compound  space group  theory  bulk modulus [GPa]
Ir5Pd  Cmmm  SevenNet-l3i5 (machine-learned potential)  313